First-principles data

We ran r2SCAN on HSE06 geometries on Zr-site Tc (Tc(Zr)) in monoclinic zirconium dioxide in P2₁/c (q = 0, S = 3/2, approximately C1 symmetry) and found that its net spin magnetization summed over all O sites is 0.55 electrons, its net spin magnetization summed over all Tc sites is 2.38 electrons and its net spin magnetization summed over all Zr sites is 0.07 electrons.